Simulation summary

A neutral platinum vacancy defect (11-fold site) in PbPt5Si (P4/mmm, No. 123) (relative to the pure elements, supercell of 28 atoms) was studied in TM (remark: doubtful: it includes the strain energy of another functional's geometry), where its E_form equals 1.59 eV.
Within GGA-PBEsol, a neutral silicon vacancy defect in InNb4SiC2 (P-6m2, No. 187) (relative to the pure elements, supercell of 32 atoms) is found to have an E_form of 2.16 eV.